First-principles data

InGa2P3 (space group R3, No. 146), at 4.5 GPa by revPBE -> mean electron mass 0.13 electron masses
HgCr4O7 (space group C2/c) by PBE+U -> lattice constant a 13.79 Å, lattice constant b 9.914 Å, lattice constant c 5.293 Å, β of the conventional cell 105.6 °
NaNbS2 (space group P63/mmc) by PET-OMAD-S (machine-learned potential) -> bulk modulus 79 GPa
Sn3SeO6 (space group P-1, No. 2), -0.8% biaxial strain in the (001) plane by rev-vdW-DF2 -> lattice constant a 5.572 Å, lattice constant b 7.176 Å, lattice constant c 8.348 Å, density 5.409 g/cm³, mean distance to the nearest neighbour 1.937 Å, shortest distance from Sn to its first shell of neighbours 2.162 Å